First-principles data

DFT-PBEsol run on (110)-oriented silicon with hydrogen surface termination outside the reaction site, band of the symmetric Si-H stretch of SiH3 bonded to Si (one mode per cell) at the reacting site before the step SiH3* → SiH* + H2(g) (at two bonded surface atoms (Si-SiH3 and Si-H)), supercell cross-section 1.3 nm² (remark: not checked against measurements; rough, from few k-points) finished: absolute IR intensity A per cell (E ∥ surface, both directions summed) = 0.0 km/mol